DFT results

Q: What does DD-PBE0 on r2SCAN geometries give for interstitially incorporated Ir in amorphous Sc2O3 (in charge state 0, mean value across supercells) (remark: not checked against measurements; a learned potential made the glass)?
A: The activation barrier for moving 10 Å from the ground-state site is 2.23 eV.

Q: What does HSE06 on r2SCAN geometries give for interstitially incorporated Ni in amorphous Zr2Al2O7 (in charge state 0, mean value across supercells) (remark: not checked against measurements; a learned potential made the glass; charge or spin leaves the guest in some cells; an electronic state is unsure)?
A: The activation barrier for moving 10 Å from the ground-state site is 1.84 eV.

Q: What does PBEsol on r2SCAN geometries give for an extra tungsten atom in a bond-switched, ordinary-density glassy SiO2 model (in charge state 0, mean value across supercells) (remark: not checked against measurements; the glass is a bond-switching model; a lower path may be missing; an electronic state is unsure)?
A: The activation barrier for moving 10 Å from the ground-state site is 3.36 eV.

Task: estimate the HSE06 on r2SCAN geometries result for an extra Pt atom in fluorosilicate glass (SiOF) with 7% F (in charge state 0, mean value across supercells) (remark: not checked against measurements; the glass is a bond-switching model).
Answer: activation barrier for moving 10 Å from the ground-state site 1.42 eV

Q: What does PBEsol on r2SCAN geometries give for an added Ti atom in a-SiCN:H (H content 21 at.%) (in charge state 0, mean value across supercells) (remark: not checked against measurements; the glass is a bond-switching model; a saddle is unconfirmed; the guest binds to a flaw of the glass in some cells; a lower path may be missing)?
A: The activation barrier for moving 10 Å from the ground-state site is 3.73 eV.

Q: What does HSE06 on r2SCAN geometries give for an interstitial Ga atom in low-density a-SiO2 (in charge state +1, mean value across supercells) (remark: not checked against measurements; the glass is a bond-switching model)?
A: The activation barrier for moving 10 Å from the ground-state site is 0.39 eV.